the reaction HCOOH* → HCO* + OH* on Rh(211) precovered with 2.8 CH2CHCH2 per nm² (1.07 nm² cell) was studied in RPBE//rev-vdW-DF2 (remark: the layer rearranges into a higher form than its reference, and a lower one may exist; any barrier to entering the layer is left out), where its energy of the transition state relative to the gas-phase reactant equals 1.16 eV.

A surface Zn atom (bonded to 3 O, and to N of the adsorbate; 1.3 Å below the adsorbate-free surface's top heavy atom; one of 3 alike) beside the adsorbed product of the step OH* + N2H4 → NHNH2* + H2O on hydroxylated wurtzite ZnO(0001) surface with 5.6 OH per nm² in bridge sites (coverage 0.92 per nm²) was studied in HSE06 ΔSCF on r2SCAN+rVV10 geometries (remark: the slab has an unscreened polarization field; the slab's own field lowers the top's lines by roughly 0.2 eV against the substrate's; the product may have lower forms), where its core-level Zn 2p3/2 binding-energy shift (relative to the substrate's own line) equals 0.21 eV.